crystal; space group; case; method; remark; result
gaseous SnCl2(hfac); -; name: dichloro(hexafluoroacetylacetonato)tin; ωB97M-V//ωB97X-D3(BJ); not checked against measurements; adiabatic ionization energy 7.50 eV
HfZrO4; Pc; Ga on Hf's site next to N on O's site, polar orthorhombic phase, Hf and Zr in alternate (001) planes, charge -1, spin 1/2, on the O site with 2 Hf and 1 Zr at a mean 2.11 Å, about C1 symmetry, nucleus: Zr with 6 O at 2.02 to 2.31 Å and 1 N at 2.25 Å, 2.25 Å from the atom with the most spin; DD-PBE0 on HSE06 geometries; "this charge is never the stable one; the isotropic part lacks core polarization"; axial ⁹¹Zr hyperfine coupling b (A∥ = a + 2b) -0.74 MHz
SiO2/Si(111) stack; -; "O dangling bond (backed by one Si) (charge +1; 4.2 Å into the amorphous SiO2 from the interface; nearest its centre are O at 0.0 Å, Si at 1.6 Å and Si at 1.6 Å) in a stack"; PBEsol on HSE06 geometries; "atoms' shifts narrowly missed their lab check; one small model of the interface; atoms move off their sites; the defect has rebonded away from its first site"; "initial-state O 1s binding-energy shift caused by the defect (one atom 0.0 Å from the defect's centre) 0.36 eV; initial-state Si 2p binding-energy shift caused by the defect (one atom 1.6 Å from the defect's centre, the lower in value of 2 sorts there) 0.47 eV; initial-state Si 2p binding-energy shift caused by the defect (one atom 1.6 Å from the defect's centre, the higher in value of 2 sorts there) 0.68 eV; initial-state O 1s binding-energy shift caused by the defect (one atom 2.6 Å from the defect's centre) 0.18 eV; initial-state O 1s binding-energy shift caused by the defect (mean over 2 atoms 2.7 Å from the defect's centre, the lower in value of 2 sorts there) 0.16 eV; initial-state O 1s binding-energy shift caused by the defect (one atom 2.7 Å from the defect's centre, the higher in value of 2 sorts there) 0.21 eV"
amino-functionalized (001) facet of monoclinic-phase HfO2, carrying 3.8 NH2 bridges and 3.8 OH bridges per nm²; -; "surface Hf atom (bonded to 5 O and N, and to O of the adsorbate; 1.3 Å below the adsorbate-free surface's top heavy atom) beside reacted W(CO)6 (turned into C6H2NO6W (with NH2 from the slab, on Hf)), at a coverage of 0.95/nm²"; r²SCAN ΔSCF on r²SCAN+rVV10 geometries; "its lab check passed, but had no case like this; the surface is metastable, as it has a lower form; other products may be lower; less sure for a transition metal in a compound"; "core-level Hf 4f7/2 binding-energy shift (relative to the substrate's own line) -0.16 eV; initial-state part of the Hf 4f7/2 shift (relative to the substrate's own line) -0.28 eV; final-state (screening) part of the Hf 4f7/2 shift (relative to the substrate's own line) 0.12 eV"